Simulation summary

Compound & Space group & Case & Functional & Remark & Result \\
\hline
cubic Co3 V1 & Pm-3m & - & r2SCAN & - & density of states within about 0.4 eV of the Fermi energy 0.804 states/eV per atom \\
orthorhombic K1 Rb1 S1 (010) surface & Pnma & 9.9 Å film & PBEsol & - & valence band maximum below the vacuum level 3.15 eV \\
tetragonal Ag1 Al3 Y2 Zn4 & P-4m2 & - & LDA & doubtful & density of states within about 0.4 eV of the Fermi energy 0.391 states/eV per atom \\
cubic Al1 Pd4 & P213 & point defect Ni(Pd) (site 1 of 2), 6.25% Ni & WC & - & density of states within about 0.4 eV of the Fermi energy 0.740 states/eV per atom \\
Al6B2N2AsP5 & P1 & - & r2SCAN & - & V/N 15.8 Å³ per atom \\
trigonal ordered Cd0.5Hg0.5S0.25Se0.75 & P3m1 & point defect Te(S), 1 in 4 & r2SCAN+rVV10 & - & computed E_gap (HOMO-LUMO) 0.150 eV \\
monoclinic B1 S4 Sr1 Y1 & P21/m & point defect V(B) (q = 0), 28-atom cell, from the pure elements & PET-OMat-S+D3(BJ) (machine-learned potential) & - & formation energy 3.21 eV \\
GaScAlN2P & Cm & - & PBEsol & - & heat of formation -0.85 eV per atom \\
triclinic Cr5 Ni1 S8 (010) surface & P-1 & 10.3 Å film & PBEsol & not the ground state; doubtful & surface formation energy 1.25 J m⁻² \\
tetragonal Ni5 Pd4 & I4/mmm & - & v2-sregTM & - & density of states within about 0.4 eV of the Fermi energy 1.157 states/eV per atom; spin polarization ratio near the Fermi energy -67.85 %; maximum atom-resolved spin moment 0.888 Bohr magnetons \\
trigonal ordered In0.375Ga0.125Al0.5P & P3m1 & point defect Zn(Ga), 1 in 4 & HSE06 & - & computed widest DOS gap near the Fermi level E_F 1.926 eV; computed E_gap (HOMO-LUMO) 0.000 eV \\
Cd2Zn2Se3Te & C2 & - & LDA & - & computed widest DOS gap near the Fermi level E_F 0.530 eV; computed E_gap (HOMO-LUMO) 0.530 eV \\